Computed values

c-BN, point defect B(N), charge +1, spin 1/2, about Cs symmetry, nucleus: B with 4 N at 1.55 to 1.59 Å, 3.85 Å from the atom with the most spin by DD-PBE0 on HSE06 geometries (remark: the ground state is unsure) → isotropic hyperfine parameter a for ¹¹B 8.06 MHz, ¹¹B anisotropic hyperfine constant b (A∥ = a + 2b) 2.09 MHz, boron-11 quadrupole coupling constant (QCC) 0.53 MHz, net unpaired spin inside the atomic Voronoi polyhedron 0.015 electrons